Computed values

ordered FeS0.5Se0.5 (P-6m2)
functional: MACE-MPA-0 (machine-learned potential)
average volume per atom: 14.1 Å^3/atom